Computed values

We ran MACE-MPA-0 (machine-learned potential) on Li2NaP (R3m, no. 160) and found that its Hill shear modulus is 19.80 GPa, its Young's modulus (Voigt–Reuss–Hill average) is 49.11 GPa, its elastic constant C11 is 89.94 GPa, its elastic constant C12 is 24.10 GPa, its elastic constant C13 is 7.55 GPa and its elastic constant C33 is 45.96 GPa.

When ordered In0.25Ga0.5Al0.25As (I-4, no. 82) is calculated with GGA-PBEsol, the Hill shear modulus is 37.09 GPa, the Young's modulus (Voigt–Reuss–Hill average) is 93.80 GPa, the elastic constant C11 is 100.7 GPa, the elastic constant C12 is 49.55 GPa and the elastic constant C13 is 49.49 GPa.

We ran PET-OMat-S (machine-learned potential) on ordered Mg0.2Cd0.4Zn0.4Te (Imm2, no. 44) and found that its Hill shear modulus is 15.81 GPa, its Young's modulus (Voigt–Reuss–Hill average) is 41.56 GPa, its isotropic Poisson ratio (VRH) is 0.315, its longitudinal sound velocity v_l (polycrystalline) is 3.386 km s⁻¹, its speed of sound (shear waves, polycrystal) is 1.761 km s⁻¹ and its elastic Debye temperature θ_D is 182.6 K.

We ran SevenNet-0 (machine-learned potential) on InY2CaC (P4/mmm, no. 123) and found that its Hill shear modulus is 34.59 GPa, its Young's modulus (Voigt–Reuss–Hill average) is 88.35 GPa, its elastic constant C11 is 136.4 GPa, its elastic constant C12 is 51.76 GPa, its elastic constant C13 is 36.04 GPa and its elastic constant C33 is 90.75 GPa.